Task: estimate the r²SCAN result for the Bi<sub>Ge</sub> defect (next to 5 Ge, 2 Ta and 3 W) in WTa<sub>2</sub>Ge<sub>6</sub> (space group C222, no. 21) (1 out of 24).
Answer: density of states within about 0.4 eV of the Fermi energy 0.325 states/eV per atom

Task: estimate the r²SCAN result for the Si<sub>i</sub><sup>0</sup> defect in Zn<sub>2</sub>CaSrSi<sub>2</sub> (space group P-3m1, no. 164) (24-atom supercell, referenced to the pure elements).
Answer: ΔE<sub>f</sub> 2.33 eV